Calculated properties

crystal  space group  functional  current polarization (j_↑ − j_↓)/(j_↑ + j_↓) [%]  rms Fermi velocity [10⁵ m/s]  smallest principal value of the plasma frequency tensor [eV]  ρ0λ [10⁻¹⁶ Ω m²]  resistivity × electron MFP, best axis [10⁻¹⁶ Ω m²]  resistivity scaling figure of merit ρ0 × λ (worst axis) [10⁻¹⁶ Ω m²]
YMnGe  Pnma  r2SCAN+rVV10  0.00  1.38  0.91  53.5  36.0  83.8
ScMnGe  P-62m, No. 189  r2SCAN+rVV10  0.00  1.43  0.73  44.0  19.7  115.3
ThMnAl  Imma  r2SCAN+rVV10  0.00  3.50  3.24  13.9  12.1  16.4